Crystal & Symmetry & Case & Functional & Remark & Quadrupole interaction constant eQV_zz/h for zirconium-91 [MHz] \\
\hline
m-ZrO$_2$ & - & Nb substituting for Zr neighboring Mg substituting for Zr, charge -2, spin 1/2, about C1 symmetry, nucleus: Zr with 7 O at 2.06 to 2.28 Å, 3.44 Å from the atom with the most spin & PBEsol on HSE06 geometries & not checked against measurements & -22.3 \\
ordered Hf$_{0.5}$Zr$_{0.5}$O$_2$ & Pc & Rh substituting for Hf, polar orthorhombic phase, Hf and Zr in alternate (001) planes, charge 0, spin 1/2, about C1 symmetry, nucleus: Zr with 7 O at 2.06 to 2.29 Å, 3.62 Å from the atom with the most spin & DD-PBE0 on HSE06 geometries & not checked against measurements & 16.3 \\